Calculated properties

According to r²SCAN, tetragonal SnZnNa2S4 in I-4 has a highest hole effective mass in any crystal direction of 1.41 m_0, a vertical energy spacing from the valence band edge to the next band below of 0.40 eV, a minimum direct CB1–CB2 splitting near the CBM of 1.55 eV, a minimum VB1–VB2 splitting over states near the VBM of 0.32 eV, a splitting between the spin-up and spin-down conduction band minima of 0.00 eV and a splitting between the spin-up and spin-down valence band maxima of 0.00 eV.

According to r²SCAN, monoclinic InLiSi2O6 in C2/c has a highest hole effective mass in any crystal direction of 9.53 m_0, a vertical energy spacing from the valence band edge to the next band below of 0.22 eV, a minimum CB to CB+1 separation ΔE_min around the CBM of 2.72 eV, a minimum VB1–VB2 splitting over states near the VBM of 0.02 eV, a splitting between the spin-up and spin-down conduction band minima of 0.00 eV and a splitting between the spin-up and spin-down valence band maxima of 0.00 eV.

At the r²SCAN level, orthorhombic Ga2Ca2O5 in Ima2 (remark: or more) shows a highest hole effective mass in any crystal direction of 50 m_0.

According to r2SCAN+rVV10, rhombohedral In2P2S6 in R3 has a highest hole effective mass in any crystal direction of 3.44 m_0, a vertical energy spacing from the valence band edge to the next band below of 1.22 eV, a minimum CB to CB+1 separation ΔE_min around the CBM of 1.36 eV and a minimum vertical separation between the two highest valence bands near the VBM of 0.87 eV.